Formula & Symmetry & Case & Method & Remark & Result \\
\hline
tetragonal platinous sulfide & - & -1.5% biaxial strain parallel to (100) & GGA-PBEsol & - & E$_{strain}$ 8.310 meV per atom; avg. in-plane stress (+ = tension) -4.894 GPa \\
tetragonal ordered MgS$_{0.5}$Se$_{0.5}$ & P$\bar{4}$m2, #115 & ε$_{biax}$ = +2% in the (001) plane, all other strains zero & HSE & - & calculated band gap 3.70 eV \\
monoclinic Cs$_{2}$HfS$_{3}$ & P2$_{1}$/m, #11 & under uniaxial strain of -2.25% in the [001] direction, other dimensions fixed & GLLB-SC & doubtful & directional harmonic mean hole mass ⟨1/m$_{h}$*⟩⁻¹ 0.960 m_0 \\
tetragonal ordered Hf$_{0.5}$Zr$_{0.5}$SiO$_{4}$ & I$\bar{4}$m2, #119 & ε$_{biax}$ = +3% in the (001) plane, all other strains zero & DFT-LDA & - & ⟨d$_{NN}$⟩ 1.728 Å; minimum first-shell coordination distance d$_{min}$ of Zr 2.185 Å; longest Zr–X distance (X = first-shell neighbor) 2.248 Å \\
rhombohedral praseodymium titanium aluminum oxide Pr2TiAlO6 & R-3, no. 148 & +1% uniaxial strain along [0001] & SevenNet-l3i5 (machine-learned potential) & - & atomic volume 11.7 Å3/atom \\
GeSiO4 & P2 & - & SevenNet-0+D3(BJ) (machine-learned potential) & - & heat of formation -2.27 eV atom⁻¹ \\
In5NP3As & Cc & Cc order with 42% unlike pairs & PET-OMat-S (machine-learned potential) & - & atomic volume 24.6 Å3/atom \\
W5GeSi2 & Ima2 & +2.4% biaxial strain in the (100) plane & GGA-PBEsol & - & E$_{strain}$ 26.29 meV per atom; avg. in-plane stress (+ = tension) 11.87 GPa \\